Relaxed structures from a DFT study of Ga on Si's site at the Frank partial of vacancy type in Si (Fd-3m)

They can include metastable forms and reference structures, such as a clean host or a free molecule. Learned potentials proposed many of the starting structures, and made any amorphous part.

The defect in the dipole's cell (GaSi615, charge +1), relaxed in r2SCAN:
616
Lattice="21.269 -20.057 -2.2998 19.0102 20.057 1.6686 0 0 15.3992" pbc="T T T"
Si 34.022 -6.046 -0.571
Si 34.017 -3.646 -0.587
Si 29.577 -3.144 -0.604
Si 36.252 -2.791 -0.597
Si 36.216 -0.398 -0.593
Si 31.851 -7.059 -0.546
Si 22.993 -13.39 -0.359
Si 23.025 -11.038 -0.366
Si 29.714 -10.607 -0.447
Si 25.255 -10.17 -0.396
Si 25.288 -7.811 -0.402
Si 20.74 -7.3 -0.36
Si 27.478 -6.814 -0.443
Si 20.732 -4.994 -0.359
Si 27.51 -4.438 -0.439
Si 22.935 -4.223 -0.371
Si 18.614 -1.135 -0.377
Si 18.426 -17.279 -0.327
Si 20.703 -16.527 -0.338
Si 20.736 -14.177 -0.336
Si 16.18 -13.318 -0.296
Si 16.198 -10.954 -0.292
Si 18.481 -10.341 -0.328
Si 18.499 -8.022 -0.338
Si 14.023 -6.874 -0.294
Si 14.041 -4.54 -0.332
Si 16.348 -4.166 -0.348
Si 22.787 -1.943 -0.303
Si 11.763 -9.703 -0.192
Si 11.733 -7.317 -0.162
Si 24.904 -1.122 -0.247
Si 24.797 1.144 -0.172
Si 7.359 -6.048 -0.082
Si 27.057 1.461 -0.076
Si 7.392 -3.632 -0.04
Si 9.662 -2.883 -0.046
Si 0.555 0.39 0.033
Si 2.808 -0.383 0.051
Si 7.312 0.437 0.134
Si 9.549 -0.349 0.244
Si 30.386 0.484 1.046
Si 30.692 -3.906 1.347
Si 32.858 -2.886 1.346
Si 13.191 -1.365 1.27
Si 32.736 -0.451 1.312
Si 39.679 -0.383 1.315
Si 37.422 0.394 1.3
Si 30.703 -6.337 1.381
Si 15.47 -1.137 1.425
Si 30.579 2.988 1.357
Si 32.872 3.671 1.377
Si 32.912 6.091 1.415
Si 26.368 -13.265 1.538
Si 26.393 -10.89 1.525
Si 28.575 -9.896 1.484
Si 28.604 -7.51 1.477
Si 24.132 -7.144 1.533
Si 24.133 -4.814 1.542
Si 26.335 -3.875 1.51
Si 15.445 1.128 1.523
Si 28.556 7.372 1.487
Si 28.524 9.757 1.519
Si 21.854 -17.29 1.583
Si 24.115 -16.494 1.573
Si 17.314 -14.122 1.62
Si 24.138 -14.132 1.563
Si 19.593 -13.424 1.593
Si 19.623 -11.084 1.592
Si 21.879 -10.318 1.564
Si 15.115 -10.084 1.642
Si 21.902 -7.984 1.559
Si 15.113 -7.741 1.626
Si 17.403 -7.237 1.59
Si 17.426 -4.94 1.577
Si 19.646 -4.225 1.569
Si 12.97 -3.65 1.592
Si 19.631 -1.92 1.555
Si 26.214 -1.569 1.628
Si 21.779 -1.151 1.611
Si 17.554 1.949 1.596
Si 23.959 4.194 1.647
Si 26.261 4.579 1.645
Si 26.271 6.915 1.612
Si 21.789 8.042 1.649
Si 21.802 10.36 1.649
Si 24.082 10.984 1.615
Si 24.094 13.345 1.627
Si 12.841 -10.628 1.716
Si 21.731 1.15 1.671
Si 17.365 4.227 1.674
Si 12.777 4.417 1.737
Si 19.564 5.006 1.661
Si 19.552 7.313 1.672
Si 14.993 7.805 1.713
Si 15.022 10.165 1.719
Si 17.249 11.042 1.688
Si 17.276 13.394 1.691
Si 19.531 14.186 1.668
Si 19.556 16.536 1.678
Si 21.83 17.291 1.667
Si 8.415 -6.989 1.826
Si 10.66 -6.362 1.788
Si 10.665 -3.944 1.836
Si 27.841 0.222 1.81
Si 23.878 1.922 1.762
Si 12.804 6.795 1.754
Si 10.562 10.591 1.773
Si 3.973 -3.551 1.915
Si 6.245 -2.801 1.902
Si 3.991 2.797 1.948
Si 10.695 3.142 1.933
Si 6.229 3.655 1.937
Si 6.239 6.048 1.911
Si 8.419 7.047 1.878
Si 6.191 -0.389 2.032
Si 3.951 0.405 1.985
Si 10.57 0.677 2.225
Si 12.615 -0.117 3.137
Si 36.264 -2.792 3.242
Si 36.27 -0.398 3.2
Si 34.014 0.406 3.176
Si 31.855 -7.062 3.304
Si 34.028 -6.053 3.274
Si 34.031 -3.655 3.261
Si 29.535 -3.252 3.307
Ga 29.779 -0.778 3.254
Si 34.01 2.826 3.286
Si 36.288 3.568 3.271
Si 29.713 -10.605 3.405
Si 27.464 -6.843 3.42
Si 27.471 -4.481 3.438
Si 16.469 -1.899 3.369
Si 14.235 1.584 3.442
Si 29.637 4.017 3.356
Si 29.633 6.428 3.391
Si 31.877 7.042 3.358
Si 18.429 -17.278 3.521
Si 20.705 -16.527 3.51
Si 20.736 -14.177 3.513
Si 22.993 -13.392 3.491
Si 23.022 -11.042 3.485
Si 18.489 -10.333 3.522
Si 25.251 -10.179 3.456
Si 18.507 -8.014 3.511
Si 25.277 -7.825 3.456
Si 20.748 -7.292 3.489
Si 20.745 -4.984 3.489
Si 14.041 -4.541 3.518
Si 16.348 -4.167 3.501
Si 22.951 -4.213 3.478
Si 22.839 -1.929 3.512
Si 18.614 -1.136 3.468
Si 18.565 1.163 3.522
Si 25.18 7.78 3.54
Si 25.175 10.125 3.532
Si 27.447 10.682 3.462
Si 16.195 -13.307 3.555
Si 16.207 -10.946 3.559
Si 14.023 -6.874 3.556
Si 24.975 -1.124 3.551
Si 24.978 1.138 3.649
Si 20.709 1.936 3.581
Si 27.348 3.675 3.568
Si 13.979 3.867 3.636
Si 20.663 4.242 3.58
Si 16.168 4.82 3.608
Si 22.879 4.965 3.571
Si 16.161 7.146 3.629
Si 22.893 7.263 3.569
Si 18.387 7.995 3.602
Si 18.403 10.328 3.607
Si 20.656 11.1 3.579
Si 13.901 13.262 3.645
Si 20.68 13.438 3.586
Si 16.128 14.134 3.619
Si 22.957 14.143 3.56
Si 16.142 16.498 3.618
Si 18.401 17.297 3.605
Si 11.764 -9.703 3.659
Si 11.733 -7.317 3.688
Si 11.666 7.487 3.692
Si 11.702 9.877 3.69
Si 13.878 10.884 3.65
Si 7.358 -6.048 3.767
Si 7.391 -3.632 3.809
Si 9.662 -2.883 3.803
Si 27.296 1.349 3.832
Si 9.56 6.318 3.802
Si 2.808 -0.382 3.898
Si 0.557 0.39 3.877
Si 7.365 2.873 3.865
Si 9.549 3.888 3.851
Si 7.31 0.438 3.983
Si 9.548 -0.348 4.093
Si 13.19 -1.364 5.119
Si 33.022 -0.429 5.137
Si 37.428 0.394 5.14
Si 30.848 0.45 5.066
Si 30.728 -6.355 5.246
Si 30.739 -3.937 5.21
Si 32.906 -2.874 5.189
Si 39.682 -0.381 5.158
Si 30.646 2.961 5.25
Si 32.908 3.685 5.237
Si 28.578 -9.895 5.339
Si 28.614 -7.509 5.336
Si 15.469 -1.137 5.272
Si 32.933 6.099 5.268
Si 28.559 7.37 5.34
Si 21.855 -17.289 5.433
Si 24.115 -16.493 5.423
Si 24.139 -14.131 5.414
Si 19.598 -13.421 5.445
Si 26.368 -13.265 5.39
Si 19.625 -11.082 5.443
Si 26.396 -10.89 5.377
Si 21.878 -10.319 5.415
Si 21.898 -7.987 5.412
Si 17.405 -7.236 5.439
Si 24.124 -7.147 5.389
Si 17.428 -4.938 5.425
Si 24.123 -4.82 5.402
Si 19.65 -4.224 5.416
Si 26.311 -3.879 5.389
Si 12.969 -3.65 5.441
Si 19.653 -1.918 5.387
Si 21.807 -1.153 5.434
Si 15.445 1.128 5.37
Si 17.554 1.949 5.44
Si 28.526 9.756 5.37
Si 17.322 -14.118 5.472
Si 15.115 -10.086 5.492
Si 15.113 -7.742 5.475
Si 26.105 -1.583 5.527
Si 21.773 1.148 5.485
Si 17.366 4.227 5.52
Si 23.964 4.182 5.487
Si 26.262 4.57 5.484
Si 19.565 5.006 5.507
Si 26.275 6.907 5.452
Si 19.551 7.313 5.52
Si 21.789 8.041 5.497
Si 21.801 10.36 5.497
Si 17.249 11.041 5.537
Si 24.082 10.985 5.464
Si 24.094 13.346 5.476
Si 17.276 13.394 5.539
Si 19.531 14.186 5.516
Si 19.556 16.537 5.526
Si 21.83 17.291 5.515
Si 12.841 -10.633 5.566
Si 10.66 -6.362 5.638
Si 23.934 1.905 5.558
Si 12.777 4.417 5.586
Si 12.803 6.795 5.603
Si 14.992 7.805 5.562
Si 15.022 10.165 5.568
Si 10.563 10.59 5.621
Si 8.415 -6.989 5.675
Si 10.664 -3.944 5.686
Si 8.418 7.048 5.729
Si 3.972 -3.55 5.764
Si 6.244 -2.8 5.751
Si 3.951 0.405 5.835
Si 3.991 2.798 5.798
Si 10.695 3.142 5.782
Si 6.228 3.656 5.787
Si 6.239 6.049 5.761
Si 6.191 -0.388 5.882
Si 27.729 0.112 5.864
Si 10.569 0.676 6.076
Si 29.741 -0.673 6.835
Si 12.616 -0.117 6.987
Si 34.038 -6.056 7.127
Si 34.047 -3.659 7.11
Si 29.599 -3.153 7.11
Si 36.28 -2.791 7.096
Si 36.341 -0.398 7.082
Si 34.125 0.412 7.063
Si 34.04 2.828 7.144
Si 36.306 3.575 7.126
Si 31.868 -7.075 7.165
Si 16.479 -1.897 7.21
Si 29.628 4.001 7.202
Si 29.629 6.417 7.242
Si 31.874 7.037 7.207
Si 22.997 -13.387 7.343
Si 23.028 -11.035 7.336
Si 29.716 -10.609 7.258
Si 25.257 -10.166 7.307
Si 25.29 -7.808 7.306
Si 20.738 -7.3 7.34
Si 27.481 -6.806 7.27
Si 20.731 -4.993 7.342
Si 27.516 -4.427 7.286
Si 16.35 -4.165 7.349
Si 22.931 -4.22 7.333
Si 18.626 -1.136 7.303
Si 14.235 1.584 7.289
Si 27.446 10.681 7.311
Si 18.44 -17.275 7.377
Si 20.712 -16.523 7.363
Si 20.741 -14.173 7.365
Si 16.187 -13.317 7.404
Si 16.201 -10.954 7.409
Si 18.483 -10.34 7.373
Si 18.499 -8.021 7.362
Si 14.023 -6.874 7.405
Si 14.042 -4.54 7.367
Si 22.771 -1.939 7.383
Si 24.877 -1.114 7.439
Si 18.583 1.164 7.354
Si 20.733 1.933 7.402
Si 27.327 3.685 7.413
Si 20.663 4.239 7.424
Si 22.878 4.958 7.413
Si 22.895 7.258 7.412
Si 25.181 7.776 7.382
Si 25.175 10.122 7.378
Si 20.655 11.1 7.428
Si 20.68 13.439 7.435
Si 22.956 14.145 7.409
Si 11.762 -9.704 7.507
Si 11.733 -7.317 7.537
Si 24.857 1.152 7.542
Si 13.98 3.867 7.485
Si 16.169 4.819 7.456
Si 16.161 7.146 7.478
Si 11.667 7.487 7.542
Si 18.387 7.995 7.45
Si 11.702 9.877 7.541
Si 18.403 10.328 7.456
Si 13.88 10.882 7.5
Si 13.904 13.26 7.494
Si 16.13 14.135 7.468
Si 16.147 16.499 7.465
Si 18.404 17.299 7.453
Si 7.357 -6.047 7.616
Si 7.389 -3.63 7.659
Si 9.661 -2.883 7.653
Si 2.807 -0.382 7.747
Si 0.556 0.391 7.727
Si 27.131 1.392 7.711
Si 7.364 2.872 7.716
Si 9.549 3.887 7.702
Si 9.56 6.317 7.652
Si 7.307 0.438 7.835
Si 9.547 -0.348 7.945
Si 30.742 0.368 8.805
Si 32.971 -0.427 8.934
Si 30.739 -3.896 9.04
Si 32.913 -2.867 9.03
Si 13.2 -1.365 8.967
Si 39.705 -0.381 9.025
Si 37.466 0.398 9.014
Si 30.721 -6.329 9.082
Si 15.482 -1.137 9.119
Si 30.623 2.915 9.076
Si 32.89 3.665 9.079
Si 32.923 6.084 9.115
Si 26.369 -13.263 9.24
Si 26.397 -10.887 9.226
Si 28.578 -9.89 9.187
Si 28.617 -7.5 9.181
Si 24.124 -7.144 9.235
Si 24.124 -4.817 9.247
Si 26.311 -3.866 9.224
Si 19.616 -1.921 9.248
Si 15.454 1.128 9.212
Si 28.554 7.369 9.187
Si 28.523 9.755 9.218
Si 21.855 -17.289 9.288
Si 24.115 -16.493 9.276
Si 17.317 -14.121 9.321
Si 24.139 -14.131 9.265
Si 19.595 -13.423 9.294
Si 19.623 -11.084 9.293
Si 21.877 -10.319 9.265
Si 15.11 -10.09 9.341
Si 21.897 -7.987 9.261
Si 15.109 -7.745 9.325
Si 17.399 -7.241 9.289
Si 17.421 -4.943 9.276
Si 19.639 -4.227 9.268
Si 12.971 -3.649 9.291
Si 21.757 -1.149 9.301
Si 17.566 1.948 9.277
Si 23.948 4.192 9.342
Si 26.25 4.58 9.33
Si 26.266 6.914 9.303
Si 21.789 8.039 9.342
Si 21.801 10.359 9.345
Si 24.08 10.986 9.31
Si 24.092 13.347 9.324
Si 12.836 -10.637 9.414
Si 26.077 -1.575 9.373
Si 21.706 1.15 9.354
Si 23.844 1.921 9.439
Si 17.366 4.225 9.368
Si 12.779 4.417 9.436
Si 19.565 5.004 9.354
Si 19.552 7.311 9.367
Si 14.994 7.804 9.412
Si 15.023 10.164 9.418
Si 17.25 11.041 9.387
Si 17.277 13.394 9.389
Si 19.532 14.187 9.366
Si 19.557 16.537 9.376
Si 21.83 17.292 9.365
Si 8.415 -6.986 9.524
Si 10.66 -6.361 9.487
Si 10.666 -3.943 9.535
Si 12.804 6.794 9.454
Si 10.569 10.582 9.478
Si 3.971 -3.55 9.616
Si 6.242 -2.801 9.602
Si 3.989 2.797 9.649
Si 10.697 3.141 9.632
Si 6.227 3.654 9.638
Si 6.239 6.048 9.612
Si 8.419 7.045 9.58
Si 6.185 -0.389 9.734
Si 27.689 0.13 9.691
Si 3.941 0.405 9.69
Si 10.575 0.676 9.925
Si 29.707 -0.674 10.647
Si 12.625 -0.115 10.834
Si 29.585 -3.144 10.948
Si 36.276 -2.789 10.944
Si 36.306 -0.395 10.919
Si 34.074 0.41 10.886
Si 31.861 -7.059 11.004
Si 34.035 -6.05 10.974
Si 34.044 -3.654 10.956
Si 34.026 2.825 10.989
Si 36.297 3.572 10.974
Si 29.618 3.989 11.031
Si 29.717 -10.606 11.104
Si 27.479 -6.803 11.113
Si 27.509 -4.424 11.123
Si 16.47 -1.899 11.07
Si 14.248 1.584 11.136
Si 29.623 6.409 11.084
Si 31.867 7.032 11.053
Si 18.423 -17.279 11.228
Si 20.702 -16.528 11.214
Si 20.735 -14.177 11.215
Si 22.993 -13.389 11.192
Si 23.026 -11.037 11.185
Si 18.48 -10.341 11.222
Si 25.255 -10.167 11.155
Si 18.497 -8.023 11.211
Si 25.289 -7.808 11.152
Si 20.736 -7.302 11.189
Si 20.729 -4.995 11.19
Si 14.04 -4.542 11.217
Si 16.346 -4.167 11.201
Si 22.929 -4.221 11.178
Si 22.75 -1.942 11.233
Si 18.615 -1.136 11.171
Si 18.55 1.163 11.216
Si 25.173 7.788 11.229
Si 25.172 10.13 11.226
Si 27.445 10.685 11.158
Si 16.182 -13.318 11.253
Si 16.198 -10.956 11.258
Si 14.022 -6.875 11.255
Si 24.851 -1.114 11.28
Si 20.69 1.937 11.27
Si 27.316 3.692 11.255
Si 13.983 3.866 11.335
Si 20.653 4.243 11.277
Si 16.171 4.818 11.307
Si 22.867 4.968 11.266
Si 16.164 7.145 11.328
Si 22.888 7.266 11.265
Si 18.389 7.994 11.3
Si 18.403 10.327 11.307
Si 20.656 11.099 11.278
Si 13.909 13.258 11.348
Si 20.679 13.439 11.286
Si 16.134 14.133 11.321
Si 22.956 14.143 11.26
Si 16.153 16.497 11.319
Si 18.41 17.299 11.307
Si 11.761 -9.704 11.356
Si 11.732 -7.317 11.387
Si 24.825 1.152 11.384
Si 11.669 7.484 11.394
Si 11.707 9.872 11.395
Si 13.883 10.881 11.352
Si 7.358 -6.048 11.466
Si 7.391 -3.631 11.509
Si 9.662 -2.883 11.503
Si 27.096 1.402 11.539
Si 9.562 6.315 11.503
Si 2.803 -0.383 11.611
Si 0.549 0.391 11.599
Si 7.365 2.871 11.565
Si 9.55 3.886 11.551
Si 7.311 0.437 11.682
Si 9.55 -0.349 11.792
Si 30.711 0.383 12.61
Si 13.193 -1.363 12.818
Si 32.932 -0.426 12.772
Si 30.716 -6.326 12.928
Si 30.727 -3.893 12.881
Si 32.899 -2.865 12.873
Si 39.658 -0.381 12.887
Si 37.39 0.394 12.881
Si 30.61 2.925 12.914
Si 32.878 3.665 12.924
Si 28.578 -9.891 13.033
Si 28.615 -7.503 13.023
Si 15.472 -1.136 12.975
Si 32.917 6.085 12.962
Si 28.549 7.375 13.026
Si 21.854 -17.29 13.134
Si 24.115 -16.493 13.124
Si 24.139 -14.131 13.113
Si 19.588 -13.428 13.144
Si 26.368 -13.263 13.088
Si 19.619 -11.088 13.142
Si 26.396 -10.888 13.074
Si 21.875 -10.321 13.114
Si 21.895 -7.989 13.109
Si 17.4 -7.239 13.139
Si 24.122 -7.146 13.082
Si 17.422 -4.942 13.126
Si 24.123 -4.818 13.092
Si 19.642 -4.227 13.119
Si 26.31 -3.867 13.065
Si 12.97 -3.649 13.141
Si 19.628 -1.921 13.108
Si 15.448 1.129 13.073
Si 17.557 1.949 13.146
Si 26.26 6.93 13.147
Si 28.521 9.759 13.064
Si 17.308 -14.127 13.171
Si 15.111 -10.088 13.19
Si 15.11 -7.744 13.175
Si 26.058 -1.577 13.203
Si 21.774 -1.151 13.167
Si 21.692 1.149 13.206
Si 17.365 4.227 13.223
Si 23.941 4.196 13.191
Si 26.237 4.601 13.163
Si 19.564 5.006 13.21
Si 19.551 7.313 13.221
Si 21.788 8.042 13.198
Si 21.801 10.361 13.197
Si 17.251 11.041 13.239
Si 24.081 10.984 13.164
Si 24.093 13.346 13.176
Si 17.276 13.394 13.243
Si 19.531 14.186 13.219
Si 19.555 16.537 13.231
Si 21.829 17.291 13.219
Si 12.837 -10.632 13.263
Si 10.66 -6.361 13.337
Si 23.826 1.924 13.283
Si 12.78 4.414 13.286
Si 12.806 6.792 13.305
Si 14.995 7.804 13.263
Si 15.023 10.165 13.271
Si 10.565 10.592 13.323
Si 8.415 -6.988 13.374
Si 10.665 -3.944 13.385
Si 8.42 7.047 13.428
Si 3.973 -3.551 13.466
Si 6.245 -2.801 13.452
Si 27.653 0.14 13.502
Si 3.954 0.405 13.539
Si 3.992 2.797 13.499
Si 10.696 3.14 13.482
Si 6.229 3.656 13.487
Si 6.24 6.049 13.461
Si 6.194 -0.39 13.583
Si 10.57 0.676 13.774
Si 29.662 -0.669 14.438
Si 12.616 -0.117 14.687
Si 33.928 0.404 14.784
Si 33.999 2.824 14.842
Si 36.281 3.563 14.825
Si 16.469 -1.898 14.921
Si 29.606 4.025 14.861
Si 29.619 6.433 14.927
Si 31.867 7.037 14.901
Si 14.236 1.583 14.992
Si 27.446 10.682 15.01
Si 18.564 1.165 15.076
Si 20.709 1.937 15.137
Si 27.306 3.741 15.088
Si 20.659 4.243 15.132
Si 22.874 4.966 15.123
Si 22.892 7.265 15.119
Si 25.179 7.78 15.089
Si 25.174 10.124 15.081
Si 20.656 11.099 15.129
Si 20.68 13.438 15.137
Si 22.957 14.143 15.111
Si 13.98 3.866 15.187
Si 16.169 4.819 15.159
Si 16.162 7.146 15.18
Si 11.668 7.487 15.242
Si 18.388 7.995 15.152
Si 11.702 9.878 15.241
Si 18.403 10.327 15.158
Si 13.879 10.885 15.202
Si 13.9 13.265 15.199
Si 16.127 14.138 15.172
Si 16.14 16.503 15.173
Si 18.399 17.299 15.161
Si 7.367 2.872 15.415
Si 9.55 3.887 15.4
Si 9.562 6.317 15.351
